{"formula": "hexagonal VSn₂", "sg": "P6₂22", "case": "(0001)-oriented surface, 4.9 Å film", "xc": "GGA-PBEsol", "work function [eV]": 4.19}